Computed values

Q: What does HSE06+rVV10 on r²SCAN+rVV10 geometries give for one V atom on free-standing monolayer 1H-WS2 with a vacancy of one W and three of its S neighbours (cut from the upper face) (where it lands from above, in a periodic sheet of 77 atoms)?
A: The HOMO energy referenced to vacuum at the atom-bearing face is -6.02 eV and the LUMO energy relative to the vacuum level on the atom's side is -5.43 eV.

Task: estimate the r²SCAN+rVV10 result for Sr adatom on free-standing 1H-MoS2 monolayer with a θ = 21.8° 5-7 tilt GB featuring Mo-Mo bonds (adatom binding site, substrate supercell of 120 atoms) (remark: the cell has a second, opposite boundary).
Answer: HOMO energy referenced to vacuum at the atom-bearing face -4.86 eV and LUMO energy relative to the vacuum level on the atom's side -4.63 eV